Computed values

With r2SCAN+rVV10, we obtain for Ag2SSe2Sn (No. 36) a mean atomic volume of 26 Å³ per atom.